Calculated properties

A complex of F on the O site and H in an interstitial position (F(O)–H(i)) in zircon-type hafnium silicate (defect charge of 0) was studied in r2SCAN, where its Bader charge of one Si atom 1.5 Å from the defect center equals 3.08 e, its Bader charge of one Hf atom 2.3 Å from the defect center equals 2.74 e, its Bader charge of one O atom 2.3 Å from the defect center equals -1.48 e, its Bader charge of one Hf atom 2.5 Å from the defect center equals 2.75 e, its Bader charge of one O atom 2.6 Å from the defect center equals -1.48 e and its q_Bader(O) averaged over 2 atoms 2.7 Å from the defect center equals -1.48 e.
gaseous MoO2H2 (name: dihydridodioxomolybdenum) was studied in ωB97M-V//ωB97X-D3(BJ), where its O 2p character of the vertically ionized orbital equals 98 % and its root-mean-square radius of the orbital emptied on vertical ionisation equals 1.6 Å.
An O atom (bonded to 1 Si at 1.62 Å and 1 In at 2.09 Å with an angle of 125°; 0.8 Å into the amorphous InGaZnO4 from the interface) in a stack of a-SiO2 on a-InGaZnO4 was studied in PBEsol ΔSCF on HSE06 geometries (remark: atoms' shifts narrowly missed their lab check; one small model of the interface), where its oxygen 1s binding energy minus its average over the interior of the amorphous InGaZnO4 layer equals 0.34 eV, its ΔE_B(O 1s, initial state) relative to the amorphous InGaZnO4 interior mean equals -0.38 eV and its O 1s final-state shift vs. the mean BE inside the a-InGaZnO4 layer equals 0.72 eV.
inward diffusion of H at the W(110) surface (1.8 H atoms/nm², from its most stable site up to 2.15 Å deep to that 2.15 to 4.3 Å deep) was studied in BEEF-vdW on rescaled rev-vdW-DF2 geometries, where its overall barrier height excluding zero-point energy equals 0.37 eV.
A complex of La on the Hf site and H in an interstitial position (La(Hf)–H(i)) in m-hafnium oxide (M_tot = 1 μ_B at q = +1, M_tot = 0 μ_B at q = 0, metastable state at q = 0) was studied in HSE06, where its configuration coordinate displacement ΔQ for the +1/0 transition equals 3.57 amu^½ Å and its largest atomic displacement between the +1 and 0 charge states equals 0.21 Å.
Within r2SCAN+rVV10, the reaction O-H* + MoOCl4 → O-MoOCl3* + HCl on a-TiO2 slab with 4.1 surface OH per nm² (A = 1.46 nm² per cell) (remark: not checked against measurements; one patch of a glass that a learned potential made) is found to have an energy of the adsorbed products relative to the separated reactants of -1.31 eV, a reaction energy from the separated reactants to the separated products of -0.86 eV and a by-product desorption energy of 0.45 eV.
Within r2SCAN, clean, flat Si-terminated C40-NbSi2(10-11) surface (as-cut d_12 = 0.67 Å, second layer (Si), 1x1 surface unit cell) (remark: not checked against measurements) is found to have an electron interband reflection coefficient of 0.18.
the transformation of SiF(OSiH3)3 plus NH2OH into SiF(ONH2)(OSiH3)2 plus SiH3(OH) under aqueous conditions (1 M in pure H2O, no dissociation, no explicit solvent waters) was studied in ωB97M-V/C-PCM//B3LYP-D4 (remark: checked against only a few measurements), where its free energy of reaction ΔG_r (T = 25 °C) equals 22.9 kJ/mol.
Within r2SCAN (VASP), Ti on In's site at the coherent twin boundary on (111) in indium phosphide [F-43m] (rotation twin, q = +1) (remark: not checked against measurements; uncertain by about 0.005 eV from the potential step across the fault) is found to have a dopant segregation energy at the site closest to the fault plane, taken from the side of the polar fault with the lower dopant energy, negative values meaning segregation is favored of -0.026 eV.
Within r2SCAN, a free-standing 0.46 nm diameter [100] nanowire of scandium trialuminide [Pm-3m] (4 atoms per unit cell, composition Al3Sc, T = 300 K, transport along the wire axis) (remark: not checked against measurements; magnetic here, unlike the bulk, perhaps spuriously) is found to have a ballistic conductance G_b with E_F shifted by -0.2 eV of 2.01 G₀, a ballistic conductance G_b with E_F shifted by -0.1 eV of 2.00 G₀, a ballistic conductance G_b with E_F shifted by +0.1 eV of 1.52 G₀ and a ballistic conductance G_b with E_F shifted by +0.2 eV of 1.04 G₀.
Within HISS, substitutional aluminum (Al_In) with additional hydrogen near the a-Al2O3/a-In3GaZn2O8 heterointerface (a-In3GaZn2O8 side of interface 1, d = 2.3 Å) (remark: one site in one model; a metastable level in HSE06; the glass itself may hold the carrier; the same calculation in HSE06 missed its lab check) is found to have a thermodynamic transition level ε(0/-1) relative to the valence band maximum of amorphous In3GaZn2O8 of 2.91 eV.
gaseous MoF5(NCO)⁺ (doublet, cation of: pentafluoro(isocyanato)molybdenum) was studied in ωB97X-D3(BJ), where its Hirshfeld charge on Mo equals 1.25 e, its lowest net atomic charge on F from Hirshfeld population analysis equals -0.12 e, its Hirshfeld charge of the most positive fluorine atom equals -0.07 e, its Hirshfeld charge on the isocyanato ligand equals 0.30 e, its Hirshfeld atomic spin population of molybdenum equals 0.01 and its Hirshfeld N_α − N_β for each F atom equals 0.00.
Within transition-state theory on ωB97M-V//r2SCAN+rVV10, Mo(CO)6 adsorbed on a full inhibitor layer of butyltrihydroxysilane (bound by Si(nBu)(OH)3 + NH2* → SiC4H11O3* + NH3; 3.4 per nm²), less one molecule per cell, on amorphous Si3N4 with 4.3 NH2 and 4.3 NH per nm² (1.16 nm² cell, gas at 10 Pa) (remark: not checked against measurements; one patch of a glass that a learned potential made; the reference layer relaxed to a lower form; the slab has a lower form; with estimated vibrations) is found to have a log10 of the equilibrium site occupancy (fraction of sites) by the intact molecule at 250 °C, neglecting reactions of -4.9.
The step along [001] on the (110) surface of Ta [Im-3m] (unreconstructed, one layer high, from the vicinal (310) surface with terraces 4.6 Å wide, for the Ta atom with 8 neighbours within 3.41 Å) was studied in PBEsol, where its displacement Δz from the ideal bulk site along the outward normal of the vicinal surface equals -0.23 Å, its mean bond-length relaxation (d − d_bulk)/d_bulk equals -3.4 % and its centre of the occupied d band (ε_d − E_F) equals -1.54 eV.
substitutional Cu at the In site with added H near the interface between amorphous Al2O3 and bixbyite In2O3(001) (3.7 Å deep in bixbyite-phase In2O3, relative to interface 1) was studied in r2SCAN (remark: one site in one model; the same calculation in HSE06 missed its lab check), where its ε(+1/0) − E_VBM of bixbyite In2O3 equals 0.79 eV.
Within binary-encounter-Bethe (BEB) theory on Hartree-Fock orbitals with an ωB97M-V threshold, gaseous CoCl2(NH2) (name: amidodichlorocobalt) (remark: not checked against measurements; Hartree-Fock's electronic state may differ from DFT's) is found to have a total electron-impact ionization cross section at 100 eV of 10.8 Å², a total electron-impact ionization cross section at 200 eV of 8.79 Å², a total electron-impact ionization cross section at 500 eV of 5.32 Å² and a total electron-impact ionization cross section at 1000 eV of 3.29 Å².
An O atom (bonded to 1 In, 1 Ga and 2 Zn; 3.48 Å from the defect) at interstitial H (charge +1; as a hydroxyl; nearest metals Ga at 2.5 Å, In at 2.7 Å, Zn at 3.0 Å, In at 3.2 Å and Ga at 3.6 Å) in amorphous InGaZnO4 (cooled at 270 K/ps) was studied in r2SCAN (remark: not checked against measurements; a learned potential made the glass; without the cell's charged background, about 0.2 eV higher per unit of positive charge; with the core hole its sign may differ), where its initial-state O 1s core-level binding energy shift relative to the O average in the defect-free film equals 0.36 eV and its O 1s binding energy shift in the initial-state approximation, relative to the same atom without the defect equals 0.15 eV.
Within r2SCAN + dilute-defect thermodynamics, the Au-Al compound AuAl [P21/m] (0.2 at.% Al-rich, unit cell with β = 92°) (remark: this method missed its lab check on diffusion in compounds; a lower path may exist) is found to have an apparent activation energy of b-axis diffusion at 300 °C, Au vacancy mechanism, formation plus migration of 1.19 eV, an E_a = E_f + E_m for diffusion along [010] mediated by Al antisite-vacancy pairs at 300 °C, effective value of 0.88 eV, an E_a = E_f + E_m for diffusion along [010] mediated by Au antisite-vacancy pairs at 300 °C, effective value of 3.77 eV, a Q_eff for b-axis diffusion via divacancies at 300 °C, E_f + E_m of 1.78 eV and a Q_eff for Al interstitial-mediated diffusion, ∥ b, 300 °C (E_f + E_m) of 1.64 eV.
[BiF(H2O)7]²⁺(aq) (trigonal dodecahedral, S = 0) was studied in B3LYP-D4/C-PCM with no outer waters, where its length of the O–H bond to the most positive H atom equals 0.972 Å, its ZPE equals 441.9 kJ/mol and its number of atoms coordinated to Bi equals 8.
An O atom (bonded to 2 In and 1 Zn; 3.13 Å from the defect) at interstitial H (charge -1; as H on metal; nearest metals Zn at 1.6 Å, Zn at 1.7 Å, In at 2.7 Å, In at 3.4 Å and Ga at 3.6 Å) in amorphous In-Ga-Zn oxide (In:Ga:Zn = 5:1:6) was studied in r2SCAN (remark: not checked against measurements; a learned potential made the glass; usually not the lowest form at this charge; includes a lasting rearrangement of the glass; without the cell's charged background, about 0.2 eV higher per unit of positive charge; with the core hole its sign may differ), where its initial-state O 1s core-level binding energy shift relative to the O average in the defect-free film equals -0.51 eV and its O 1s binding energy shift in the initial-state approximation, relative to the same atom without the defect equals -0.20 eV.
Within scalar-relativistic PBE0, an isolated system of one neutral silver atom and one neutral thallium atom (most stable electronic state found, E = 0 for the dissociated atoms) (remark: not checked against measurements) is found to have an interaction potential at an internuclear distance of 0.9 Å of 500.8 eV, an interaction potential at an internuclear distance of 1 Å of 320.5 eV and an interaction potential at an internuclear distance of 1.1 Å of 207.9 eV.
initially adsorbate-free monoclinic ZrO2(-111) after uptake of 10.5 HCl per nm² (surface area of 1.33 nm² per cell) was studied in r2SCAN+rVV10 (remark: a rebuilt layer, which a real surface needn't reach; from a provisional projection), where its average ICOHP of the Cl-Zr bonds for added Cl coordinated to 1 Zr equals -3.38 eV and its ⟨ICOBI⟩(Cl–Zr), added Cl, CN_Zr = 1 equals 0.55.
Within HSE06 on r2SCAN geometries, a Zn atom (bonded to 4 O at 1.84 to 2.05 Å) in amorphous In-Ga-Zn oxide (In:Ga:Zn = 1:1:2) (defect-free, quenched sample 4) (remark: such values missed their lab check; a learned potential made the glass) is found to have a ⁶⁷Zn NQCC (C_Q) of -30.7 MHz.
Within r2SCAN-D4//ωB97X-D3(BJ), the gas-phase dissociation Si(O)MeCl → SiOCl + CH3 (remark: not checked against measurements) is found to have a bond strength (BDE, 0 K) of 3.37 eV.
Within ωB97M(2)//PBE0-D3(BJ), the gas-phase reaction Ge(acac)2 → Ge(acac) + acac (acac: acetylacetonato) (remark: not checked against measurements) is found to have a ΔH_diss(298 K) of the bond of 351.5 kJ/mol.
The reaction Ga(HCOO)* + F* + HCOOH(g) → Ga(HCOO)2* + HF(g) at a top Ga atom (originally bonded to 3 F and 2 O) on fluorinated β-Ga2O3(010), with 11.6 F per nm² (1.37 nm² cell) was studied in ωB97M-V//r2SCAN+rVV10 (remark: not checked against measurements; the surface is metastable, as it has a lower form), where its reaction energy ΔE for taking up the ligand equals -0.50 eV.
Within optB88-vdW//rev-vdW-DF2, O loss from adsorbed O3 to give O2* and O* on Ru(0001) after preadsorption of 1.3 C5H5 per nm² (in-plane cell area 1.59 nm²) (remark: the same calculation in rev-vdW-DF2 missed its lab check on clean surfaces' barriers; an adsorbed state may be short-lived; it may split as it lands; no saddle, as the path falls straight to the products; a reactant or product has no intact minimum; further bonds break past the saddle) is found to have a proposed-path E_max relative to infinitely separated product adsorbates of 3.20 eV.
Within LC-ωPBE-D3(BJ)/SMD//B3LYP-D4, the aqueous oxidation of the Si-H bond of SiH(GeH3)F-H (a cluster model of SiGe) by H2O2 (3 further explicit waters, etchant at 1 mol/L, multistep oxidation) (remark: this method missed its lab check; the change with temperature is unreliable) is found to have a log10 of the pseudo-first-order Eyring rate constant per bond in s⁻¹ at 80 °C and 1 mol/L etchant of -6.8.
Within r2SCAN with HSE06 band edges, Re on the Ga site (Re(Ga)) in α-gallium nitride (remark: such peaks were too low in GaN) is found to have a PL peak position for radiative hole capture by the +1 charge state of 1.58 eV.
The etch step (*Si)(*SiH)2Si(OH) + H2O(g) + H2O(g) → (*Si)(*SiH)Si(OH)2 + *SiH2 + H2O(g) (H2O breaking the Si-Si chain bond, with a second H2O as the proton's relay) on Si(110) surface with each topmost Si atom bonded to one H atom (simulation cell of 1.25 nm²) was studied in RPBE//r2SCAN+rVV10 (remark: not checked against measurements), where its simultaneous adsorption energy of both reactant molecules (below zero when bound) equals -0.35 eV, its reaction energy from separated reactants to separated products equals 0.84 eV, its ΔE (separated reactants → adsorbed products) equals 0.84 eV and its desorption energy of the gas-phase product equals 0.00 eV.
the gas-phase reaction W(C2Me2)(CO)5 → W(C2Me2)(CO)4 + CO (C2Me2: 2-butyne) was studied in a collision-limit estimate on CCSD(T)//PBE0-D3(BJ) (remark: not checked against measurements), where its upper-bound log10 k(p→∞) at 200 °C, with k in s⁻¹ equals 8.9, its upper-bound log10 k(p→∞) at 300 °C, with k in s⁻¹ equals 10.4 and its upper-bound log10 k(p→∞) at 400 °C, with k in s⁻¹ equals 11.3.
The reaction C3H9OSi* + H* → C3H10OSi at a full inhibitor layer of (dimethylamino)trimethylsilane (bound by SiMe3(NMe2) + H* → SiC3H9* + C2H7N; 2.8 per nm²) on Cu2O(100) with 5.6 bridging OH per nm² (a model of copper's native oxide) (1.43 nm² cell) was studied in HSE06-D3(BJ)//r2SCAN+rVV10 (remark: r2SCAN+rVV10 missed its lab check on layers' densities and losses), where its E_rxn, adsorbed final state equals 2.25 eV, its E_rxn, separated final state equals 3.81 eV and its by-product desorption energy equals 1.56 eV.